DFT-r2SCAN predicts that NaPdIn₂Pb₂ in Cmcm has a bulk modulus of 49 GPa. a learned potential, on slabs that it relaxed and DFT didn't predicts that CaLaPt₄ in F4̄3m (face: (1 0 0)) has an average surface energy of the equilibrium crystal shape from slabs relaxed with a machine-learned potential rather than DFT of 1.79 J/m2, an area fraction of the dominant facet family in the Wulff shape (MLIP-relaxed slabs, no DFT relaxation) of 27 %, a flatness of the Wulff construction from slabs optimized with a machine-learned interatomic potential and not with DFT of 1, a Wulff shape elongation (MLIP-relaxed slabs, no DFT relaxation) of 1, a Wulff shape sphericity (MLIP-relaxed slabs, no DFT relaxation) of 0.98 and a {100} contribution to the surface area of the equilibrium crystal shape (ECS), from slabs optimized with an ML potential rather than DFT of 15 %. DFT-r2SCAN gives a neutral Fe vacancy in LiFe2Ir4Ga in Pmm2 a vacancy-induced change in total magnetic moment of 3.61 Bohr magnetons. DFT-r2SCAN gives AmN in Fm-3m an enthalpy of formation of -1.30 eV atom⁻¹. the RPA on the rivals' mixture (on r2SCAN's orbitals) predicts that TaNbO₅ in Cm has an energy relative to the competing phase assemblage in the random-phase approximation of 22 meV atom⁻¹. DFT-HSE06 predicts that Mg₁₀Ni₃O₁₆ in Pmmn has a calculated band gap of 2.82 eV. DFT-r2SCAN predicts that LaAc2V2N6 in I4/mmm has a D_calc of 8.10 g/cm³, an energy relative to competing phases of 2 meV atom⁻¹, a cohesive energy of 5.91 eV atom⁻¹ and a D(EF) of 0.26 per eV per atom. DFT-r2SCAN gives a (112̄1) slab of DyRhIn in P6̄2m a r2SCAN E_ads(CH₄, molecular) of -0.18 eV. DFT-r2SCAN gives Ra₄TiO₆ in I4/mmm a bulk modulus of 83 GPa. r2SCAN, against HSE06's band edges gives the Na interstitial in ordered Ga₀.₂Al₀.₈N in I4̄ a donor ionisation energy (EC − ED) of 0.12 eV, an acceptor ionization energy of 4.53 eV and an energy separation between the deepest defect level and the nearest band edge of 0.12 eV. band alignment in G0W0 (on r2SCAN's bands) predicts that a (010) slab of RbTaNb₂O₈ in Cmc2₁ has an ionisation energy of the most stable surface (G₀W₀) of 6.52 eV and a G0W0 electron affinity of 1.67 eV. DFT-HSE06 gives LaY₂AuO₆ in P1̄ a calculated smallest direct gap of 3.39 eV.